Simulation summary

[DFT (r2SCAN)] orthorhombic Sc₂NiPt₂ intermetallic [Immm, #71]: E_f = -0.96 eV atom⁻¹